HfZrTiS2Se4 (P-1) by HSE06+D3(BJ) → computed band gap 0.83 eV
Ti3Ru4Al, (100) film, about 9 Å thick ({110} on the underlying cubic axes) by hybrid DFT (HSE06) → computed band gap 0.00 eV
PtCo2Rh, (100)-oriented film, thickness of about 7 Å, with substitution of the outermost Co by Ni by hybrid DFT (HSE06) → computed band gap 0.00 eV
InNi2Zr2 (Cmmm), (100) surface, film 7.8 angstroms in thickness by DFT (PBEsol) → computed band gap 0.00 eV
La2BaO2 (I4/mmm), (101) surface, film 8.1 angstroms in thickness by vdW-DF3-opt1 → computed band gap 0.00 eV
LaSrAsS (R3m), (11-20) surface, film 6.5 angstroms in thickness by N12-SX → computed band gap 1.00 eV
PtSrSb (P-6m2), (11-20) surface, film 9.0 angstroms in thickness by MS-B86bl → computed band gap 0.00 eV
Ti2PtAl3 (P63/mmc), (10-10) surface, 13.4 Å film by DFT (PBEsol) → computed band gap 0.00 eV
AlScRb2F4Cl4 (I4/mmm) by GW (G0W0@HSE06) → computed band gap 9.01 eV
Au8PdAgSr2 (P-6m2) by hybrid DFT (HSE06) → computed band gap 0.00 eV
Al3Pt (Pnma) by mBEEF → computed band gap 0.00 eV
Co2NbScSb2 (Pmn2_1), (100) surface, film 10.5 angstroms in thickness by hybrid DFT (HSE06) → computed band gap 0.56 eV
Zr2HfAl4C6 (R-3m), (0001) surface, film 16.3 angstroms in thickness by hybrid DFT (HSE06) → computed band gap 0.00 eV
O3-NaTiS2 (R-3m), (11-20) surface, 13.9 Å film by HISS → computed band gap 0.00 eV
Cu2NiCo (R-3m) by optB88-vdW → computed band gap 0.00 eV
SnNi6TeSe (I4mm) by DFT (r2SCAN) → computed band gap 0.00 eV